Computed values

Crystal; Symmetry; Case; Theory; Result
rhombohedral InMo2Se4; R-3m; -; r2SCAN meta-GGA; heat of formation -0.6 eV per atom
rhombohedral GeAs2Te4; R-3m; -; HSE06 hybrid DFT; theoretical min. direct gap 0.68 eV
monoclinic Cu2ZnSiSe3S; Cm; -; HSE06 hybrid DFT; heat of formation -0.6 eV per atom
orthorhombic CoAlSi; Pnma; -; r2SCAN meta-GGA; bulk modulus 167 GPa
trigonal LiBa2InTe3; P3m1; -; HSE06 hybrid DFT; "theoretical min. direct gap 2.12 eV; bandgap calculated with spin–orbit coupling (SOC) 1.77 eV"
tetragonal Mg2Pd2GeTe; P-4m2; (101) face; r2SCAN+rVV10; γ_surf 1.0 J m⁻²
rhombohedral Tl4GaSi3Te9; R-3m; -; HSE06 hybrid DFT; theoretical energy gap 0.7 eV
BaRe2O8; P31m; -; r2SCAN meta-GGA; ε(0) 8
rhombohedral SnP2S6; R3; -; r2SCAN+rVV10; "aa component of the lattice thermal conductivity tensor at 300 K (BTE with r2SCAN force constants) 7.57 W/(m·K); lattice thermal conductivity along the b axis at 300 K (BTE, r2SCAN) 7.57 W/(m·K); c-axis κ_lat at 300 K from first-principles Boltzmann transport (r²SCAN) 1.51 W/(m·K); r2SCAN BTE mean free path Λ_50 at 50% thermal conductivity accumulation at 300 K 76.4 nm; mean κ_lat at 300 K with no phonon–isotope scattering (r2SCAN phonon BTE) 5.62 W/(m·K); relative weight of four-phonon processes in the scattering of heat-conducting phonons at 300 K (r2SCAN Boltzmann transport) 6.6 %"
cubic Sr8Zr3TiGe4O24; Pm-3m; -; PBE0; "bandgap calculated with spin–orbit coupling (SOC) 5.60 eV; theoretical density 5.81 g/cm^3; E_compound − E_competing phases 31 meV/atom"
tetragonal Pb2OF2; P42/nmc; -; a calculation of effective masses (r2SCAN on HSE06's structure, without spin-orbit coupling); energy separation between the highest and second-highest valence bands at the VBM k-point 0.00 eV
rhombohedral Cs4Pt3S5; R-3; -; r2SCAN meta-GGA; magnetic moment per atom 0.0 Bohr magnetons per atom
Y2CS; C2/m; (101) surface; r2SCAN meta-GGA; γ_surf 0.9 J m⁻²
tetragonal NH4In4I5; P-4; -; r2SCAN meta-GGA; "theoretical density 4.71 g/cm^3; E_compound − E_competing phases 35 meV/atom; E_coh 2.63 eV per atom"
monoclinic NaTi2BrCl8; C2/c; -; r2SCAN+U+rVV10; "theoretical density 2.65 g/cm^3; E_compound − E_competing phases 11 meV/atom"
Heusler Ru2TaAl; Fm-3m; -; r2SCAN, with independent particles; "imaginary part of the film's refractive index at 248 nm 3.08; film refractive index at 248 nm 2.06"